Simulation summary

crystal & space group & case & method & remark & result \\
\hline
AuCu3-type YIn3 & Pm-3m & (111) surface, 7.9 Å film & r²SCAN & doubtful & D(E) averaged from about 0.2 eV below to about 0.2 eV above E$_F$ 0.579 states/eV per atom \\
hexagonal CoPd(11$\bar{2}$0) surface & P$\bar{6}$m2 & 4.0 Å thin film & GGA-PBEsol & - & D(E) averaged from about 0.2 eV below to about 0.2 eV above E$_F$ 1.385 states/eV per atom; DOS spin polarization near E$_F$ -77.22 %; highest spin moment of any atom 2.038 μB \\
Ca2P & R-3m & (11-20) surface, 6.2 Å film & GGA-PBE & - & D(E) averaged from about 0.2 eV below to about 0.2 eV above E$_F$ 0.578 states/eV per atom \\
monoclinic CoNiAl$_5$(010) surface & Cm & 4.2 Å thin film & GGA-PBE & - & D(E) averaged from about 0.2 eV below to about 0.2 eV above E$_F$ 0.735 states/eV per atom \\
WMoSi$_4$ & - & (010) surface slab, ~8 Å slab cut parallel to the {001} planes of the tetragonal parent structure & SCAN & doubtful & D(E) averaged from about 0.2 eV below to about 0.2 eV above E$_F$ 0.331 states/eV per atom \\
TiNbC2 & R-3m & (11-20) surface, 9.3 Å film & GGA-PBEsol & - & D(E) averaged from about 0.2 eV below to about 0.2 eV above E$_F$ 0.361 states/eV per atom \\
Cu(001) surface & - & 7.1 Å thin film & r2SCAN+rVV10 & - & D(E) averaged from about 0.2 eV below to about 0.2 eV above E$_F$ 0.306 states/eV per atom \\
Mo & Im-3m & - & GGA-PBE & - & D(E) averaged from about 0.2 eV below to about 0.2 eV above E$_F$ 0.616 states/eV per atom; Fermi velocity averaged over the Fermi surface 8.051 10⁵ m/s \\
orthorhombic PtPdSi$_2$ & Pmc2$_1$ & - & LDA & - & D(E) averaged from about 0.2 eV below to about 0.2 eV above E$_F$ 0.248 states/eV per atom; arithmetic mean of the Voigt and Reuss shear moduli 78.01 GPa; Young's modulus (Voigt–Reuss–Hill average) 206.1 GPa \\
tetragonal InBi(100) surface & P4/nmm & 9.9 Å thin film & GGA-PBE & doubtful & D(E) averaged from about 0.2 eV below to about 0.2 eV above E$_F$ 0.414 states/eV per atom \\
CoSi$_2$ & - & (110) surface slab, thickness ≈ 10 Å, Mo substituted for the outermost Co & GGA-PBEsol & - & D(E) averaged from about 0.2 eV below to about 0.2 eV above E$_F$ 0.522 states/eV per atom \\
trigonal Mn$_2$SSe & P3m1 & - & vdW-DF2 & not the ground state; doubtful & D(E) averaged from about 0.2 eV below to about 0.2 eV above E$_F$ 0.375 states/eV per atom; DOS spin polarization near E$_F$ -36.09 % \\
monoclinic VNbS$_4$ & Pm & - & PBE+D3(BJ) & - & D(E) averaged from about 0.2 eV below to about 0.2 eV above E$_F$ 0.608 states/eV per atom; DOS spin polarization near E$_F$ -35.12 %; highest spin moment of any atom 0.844 μB \\
hexagonal WTiSi$_2$(010) surface & P$\bar{6}$m2 & 5.9 Å thin film & r²SCAN & - & D(E) averaged from about 0.2 eV below to about 0.2 eV above E$_F$ 0.826 states/eV per atom \\
PtNi3 & C2/m & (110) surface, 8.8 Å film & GGA-PBE & - & D(E) averaged from about 0.2 eV below to about 0.2 eV above E$_F$ 1.529 states/eV per atom; DOS spin polarization near E$_F$ -72.36 %; highest spin moment of any atom 0.839 μB \\
tetragonal NaAlGe & P4/nmm & - & optB86b-vdW & - & D(E) averaged from about 0.2 eV below to about 0.2 eV above E$_F$ 0.134 states/eV per atom \\